Calculated properties

non-crystalline SiO₂ with 4.1 surface OH groups per square nanometer, reaction O-H* + Ru(dmpd)2 → O-Ru(dmpd)* + Hdmpd (Ru(dmpd)2 = bis(2,4-dimethylpentadienyl)ruthenium) at a full inhibitor layer of (dimethylamino)trimethylsilane (bound by SiMe3(NMe2) + H* → SiC3H9* + C2H7N; 2.8 per nm²), less one molecule per cell,, A = 1.45 nm², P = 10 Pa
functional: transition-state theory on rev-vdW-DF2//r2SCAN+rVV10
remark: not checked against measurements; one patch of a glass that a learned potential made; the slab has a lower form; with estimated vibrations
log10 of the net rate per site in s⁻¹, ignoring competing reactions (150 °C): -10.8
log10 of the net rate per site in s⁻¹, ignoring competing reactions (250 °C): -9.0
log10 of the net rate per site in s⁻¹, ignoring competing reactions (350 °C): -7.7